Computed values

1. amorphous In-Ga-Zn oxide (In:Ga:Zn = 2:3:1), O atom (bonded to 3 In and 1 Zn at 1.98 to 2.22 Å), defect-free, quenched sample 2: LAK on r2SCAN geometries (remark: such values missed their lab check; a learned potential made the glass) NQCC C_Q for ¹⁷O 1.31 MHz
2. gas-phase EI fragmentation AlCl2Br + e⁻ → [AlClBr]⁺ + Cl + 2e⁻: CCSD(T)//ωB97X-D3(BJ) (remark: not checked against measurements) thermochemical threshold E<sub>th</sub>(0 K) 12.61 eV
3. one Na atom on a free-standing pristine HfS<sub>2</sub> monolayer with the octahedral 1T structure, in its adsorbed configuration: r2SCAN+rVV10 (remark: this method missed its lab check) atom–sheet distance, measured from the sheet's mid-plane 3.25 angstrom
4. Ru (ruthenium) (P6<sub>3</sub>/mmc), solute element Ag at the (0001)-oriented free surface, (01-19) vicinal, no reconstruction, step B (close-packed, triangular microfacet), alternating A/B steps, average terrace width 10.5 Å, first-layer Ag_Ru at mid-terrace, 1 Ag/8.1 Å of step: PBEsol (remark: converged only to about 0.04 eV) ΔΦ relative to the clean surface 0.00 eV
5. RuAl (ruthenium aluminide) (Pm-3m), unsupported (111) film with a thickness of 1.12 nm, made, 13 atomic layers, Al-terminated on both sides, ordered H adlayer of 6.5 atoms/nm² on the top surface: r2SCAN relaxed interlayer distance between layers 1 and 2 from the top 0.694 angstrom, relaxed interlayer distance between layers 2 and 3 from the top 0.965 angstrom, relaxed interlayer distance between layers 3 and 4 from the top 0.841 angstrom
6. clean TiN(100) surface, tetrakis(dimethylamido)zirconium adsorbed on a full inhibitor layer of aniline (bound by aniline → C6H6N* + ½ H2; 4.5 per nm²), less one molecule per cell,, lateral cell area 1.78 nm², under 10 Pa of gas: transition-state theory on optB88-vdW//r2SCAN+rVV10 (remark: not checked against measurements; with estimated vibrations) log₁₀ of the equilibrium fractional surface coverage of the undissociated molecule at 250 °C, reactions excluded -6.4
7. Ga_Si defect 0.6 Å beneath the Ni-terminated (100) surface of δ-Ni<sub>2</sub>Si, unit cell with b < a < c: rev-vdW-DF2 (remark: this method missed its lab check on pure metals; the clean slab may be magnetic) ΔE<sub>sub</sub> (Ga from GaH<sub>3</sub>(g) − 3/2 H<sub>2</sub>(g), Si to Si(s)) -1.02 eV
8. Al adatom on Al-terminated L12 Al3Sc(210), lowest-energy termination, no surface reconstruction: PBEsol + transition-state theory with r2SCAN vibrations (remark: the same calculation in r2SCAN missed its lab check on pure metals' adatoms; this ideal face wouldn't be stable in equilibrium) base-10 logarithm of the defect diffusion coefficient (cm²/s) across [001] at 300 °C -14.5